## a Si vacancy near the interface of Al2O3 on Si(001), 4.6 Å into the Si from interface 2, the lower (001) face of Si against Al2O3, at a site bonded to 4 Si
TASK results
remark: one site in one model; one charge is only metastable; the same calculation in HSE06 missed its lab check
thermodynamic transition level ε(+2/+1) relative to the Si valence band maximum: -0.57 eV
thermodynamic transition level ε(+1/0) relative to the Si valence band maximum: -0.35 eV